alpha-AuO2F6, P = 1 GPa by SCAN+rVV10 → maximum atom-resolved spin moment 0.445 μB
MnO in Cmc21, -3% biaxial strain in the (001) plane, other dimensions held by TASK → maximum atom-resolved spin moment 4.454 μB [expt.: unstrained MnO (Fm-3m): ordered moment = 5 μB (for Mn, neutron diffraction)]
MoN2F4 in P-1, uniaxial strain ∥ [100]: +1.6%, transverse dimensions constant by LDA+SOC → maximum atom-resolved spin moment 1.648 μB, max. abs. orbital moment on a single atom 0.178 μB
Cu2NiSiO4 in P2/m by PBEsol+U → maximum atom-resolved spin moment 1.718 μB
MnWF6 in R-3 by r²SCAN → maximum atom-resolved spin moment 4.414 μB
CaFeOTe in P2_1/m by HSE06 (remark: doubtful: differences from other cells or methods may come from unequal k-meshes, smearings or other settings) → maximum atom-resolved spin moment 3.349 μB
L12 Pt3Ni in Pm-3m by HSE06 → maximum atom-resolved spin moment 1.328 μB
nickel perrhenate (NiRe2O8) in P-3m1, +3% biaxial (0001) strain at constant perpendicular cell length by PBEsol → maximum atom-resolved spin moment 1.636 μB
RbErTe2 in R-3m, constrained to the KErTe2 lattice by HSE06 → maximum atom-resolved spin moment 3.010 μB
MoI3 in C2/m by rev-vdW-DF2 → maximum atom-resolved spin moment 2.340 μB
manganese metastannate (MnSnO3) in R-3, constrained to the MgSnO3 lattice by r²SCAN+rVV10 → maximum atom-resolved spin moment 4.278 μB
hexagonal InFeO3 in P6_3/mmc by HSE06 (remark: not the ground state) → maximum atom-resolved spin moment 4.119 μB